Compound	Symmetry	Functional	V/N [Å³/atom]
Ni9Pt2Pd	P4/mmm	EAM (force field)	11.6